Ag4HgP12 in P2_1/c was studied in r2SCAN meta-GGA, where its calculated band gap equals 0.91 eV.

ZrMo6S8 in P-1 was studied in r2SCAN meta-GGA, where its bulk modulus equals 67 GPa.

Ba2HgF6 in P-3m1 was studied in r2SCAN0, where its formation energy equals -3.36 eV/atom.

As measured, LiBr (rock salt, Fm-3m) has a band gap of 7.6 eV (mostly low-temperature values). Within r2SCAN meta-GGA, LiBr in P6_3/mmc is found to have a calculated band gap of 5.84 eV.

SrGaO3 in Pm-3m was studied in r2SCAN, quasi-harmonic to first order, where its mean linear thermal expansion at 300 K by r2SCAN equals 12.4 10⁻⁶/K, its mean linear thermal expansion from 300 to 1000 K by r2SCAN equals 13.9 10⁻⁶/K, its mean Grüneisen parameter at 300 K by r2SCAN equals 1.82 and its thermal pressure coefficient at 300 K by r2SCAN equals 5.48 MPa/K.

NaSbO2 in C2/c was studied in r2SCAN meta-GGA, where its net magnetic moment equals 0.00 μB/atom.

Ge4Se3S in R3m (temperature: 300) was studied in Boltzmann equation in r2SCAN+rVV10, where its mean lattice thermal conductivity at 300 K by the Boltzmann equation in r2SCAN equals 4.63 W/(m K), its lattice thermal conductivity in its worst direction at 300 K by the Boltzmann equation in r2SCAN equals 0.58 W/(m K), its ratio of the best direction's lattice thermal conductivity to the worst's at 300 K by the Boltzmann equation in r2SCAN equals 11.56, its mean width of the phonons, as a share of their frequency, at 300 K by the Boltzmann equation in r2SCAN equals 2.02 % and its share of the lattice thermal conductivity that is tunnelling between modes at 300 K by the Boltzmann equation in r2SCAN equals 2.69 %.

double perovskite Sr2VMoO6 was studied in r2SCAN meta-GGA, where its volume equals 12.0 Å³/atom.

Mn5Fe2H12 in R3 (double counting: fixed, bands: r2scan, kelvin: 600) was studied in r2SCAN+DMFT at 600 K with a fixed double counting, paramagnetic, with an assumed rate for phonons, where its resistivity at 600 K by DMFT equals 648 μΩ cm and its paramagnet's Seebeck coefficient at 600 K by DMFT equals -78 μV/K.

Within Boltzmann equation in PET-OMAD, on a structure that the potential relaxed and DFT didn't, MgAl2Te4 in P-3m1 (temperature: 300) is found to have a mean lattice thermal conductivity at 300 K by the Boltzmann equation in a learned potential of 4.10 W/(m K), a lattice thermal conductivity in its best direction at 300 K by the Boltzmann equation in a learned potential of 5.87 W/(m K), a lattice thermal conductivity in its worst direction at 300 K by the Boltzmann equation in a learned potential of 0.57 W/(m K), a ratio of the best direction's lattice thermal conductivity to the worst's at 300 K by the Boltzmann equation in a learned potential of 10.26, a mean lattice thermal conductivity with one isotope of each element at 300 K by the Boltzmann equation in a learned potential of 4.22 W/(m K) and a mean width of the phonons, as a share of their frequency, at 300 K by the Boltzmann equation in a learned potential of 1.71 %.

SnGeSe2 in R3m was studied in r2SCAN+rVV10, where its bulk modulus equals 38 GPa.

Within r2SCAN meta-GGA, Be3SiAs2Se2 in P-4m2 is found to have a lattice thermal conductivity in its best direction at 300 K by the Boltzmann equation in r2SCAN of 90.18 W/(m K).

Within r2SCAN meta-GGA, Hf2SeS2 in P3m1 is found to have a width of the hyperbolic range of photon energy of 1.08 eV, a chroma C* of 15, a lightness L* of 70, a redness a* of -10, a yellowness b* of 11 and a least plasma energy over polarisations of 1.23 eV.

Rb4ZnGa12Sb4P6 in I-43m (temperature: 600, bands: hse06, carriers: electrons, doping: 19) was studied in AMSET without the carriers' screening of phonons (r2SCAN's bands fitted to HSE06's, with spin-orbit coupling), where its mobility of electrons at 600 K by AMSET equals 133 cm²/(V s), its mobility of electrons at 600 K by AMSET along the second-best axis equals 133 cm²/(V s), its share of polar phonons in the pure crystal's scattering of electrons at 600 K equals 96 %, its rate at which polar phonons scatter electrons in the pure crystal at 600 K equals 45.3 per ps, its mobility with 10¹⁹ electrons per cm³ at 600 K by AMSET equals 109 cm²/(V s) and its conductivity with 10¹⁹ electrons per cm³ at 600 K by AMSET equals 174 S/cm.

Li2Ge3B12(301) in P4_2/mmc was studied in r2SCAN meta-GGA, where its surface energy equals 1.49 J/m2.

Sc4NbV3Ir8Sb8 in P-4 was studied in Meep, on r2SCAN with the gap of HSE06, where its wire-grid extinction ratio at 365 nm equals 63.5 dB.

Cs4Te3S3 in P1 was studied in DD-RSH-CAM with spin-orbit coupling, where its calculated band gap equals 2.28 eV.

Ba3Sn2O5S2 in I4/mmm was studied in r2SCAN+rVV10, where its bulk modulus equals 90 GPa.

Within r2SCAN meta-GGA, CuAlSi2As4 in P-42c is found to have a net magnetic moment of 0.00 μB/atom.

Within r2SCAN+rVV10, InAl4P5(110) in I-4 is found to have a surface energy of 1.38 J/m2.

Cs4Ag2Te3 in Pm was studied in HSE06 hybrid DFT, where its calculated band gap equals 1.05 eV.

Within r2SCAN meta-GGA, CeTiN2 in C2/m is found to have a formation energy of -1.78 eV/atom.

Within HSE06, on the structure from r2SCAN, Li2TiS3 in P-1 is found to have an electronic permittivity in HSE06 of 7.77.

W5Si9P in I4mm (spin-orbit: if heavy) was studied in the Boltzmann equation for a metal (on r2SCAN's electron-phonon coupling, with PBEsol's spin-orbit correction), where its phonon-limited resistivity at 300 K equals 29.85 μΩ cm, its phonon-limited resistivity at 300 K along the best direction in r2SCAN, with any correction for spin-orbit coupling equals 25.51 μΩ cm, its ratio of the highest to the lowest resistivity by direction in r2SCAN, with any correction for spin-orbit coupling equals 1.77, its mean free path of electrons at 300 K in r2SCAN, with any correction for spin-orbit coupling equals 18.1 nm, its Drude lifetime of the electrons at 300 K in r2SCAN, with any correction for spin-orbit coupling equals 21.5 fs and its resistivity at 300 K of a square wire 8 nm wide in r2SCAN, with any correction for spin-orbit coupling equals 55.6 μΩ cm.

TlCuVO4 in Pna21 was studied in r2SCAN+U, where its shear modulus equals 13 GPa and its Young's modulus equals 33 GPa.

Cs3MgTiBr9 in P6_322 was studied in DD-r2SCANH with spin-orbit coupling, where its excess of the least direct gap over the band gap by DD-r2SCANH equals 0.02 eV.

Within r2SCAN meta-GGA, Hf4Te3Se5 in Pm is found to have a volume of 29.1 Å³/atom.

ScAg8As in Cmcm was studied in r2SCAN meta-GGA, where its net magnetic moment equals 0.00 μB/atom.

Measurements on TiO2 (phase not stated) find a refractive index of 2.584 (single crystal). Measurements on TiO2 (rutile, P42/mnm) find a size of the birefringence of 0.287 (at 589 nm). Within HSE06, of the electrons alone, at long wavelengths, baddeleyite-type TiO2 is found to have a birefringence of 0.100 and a refractive index of 2.461.

Within r2SCAN meta-GGA, ScAg7As in P4/nmm is found to have a shear modulus of 32 GPa and a Young's modulus of 87 GPa.

Within r2SCAN meta-GGA, Sm5Ir3 in P4/ncc is found to have a shear modulus of 25 GPa and a Young's modulus of 69 GPa.

ScVCoB6 in Pbam was studied in r2SCAN meta-GGA, where its shear modulus equals 213 GPa and its Young's modulus equals 501 GPa.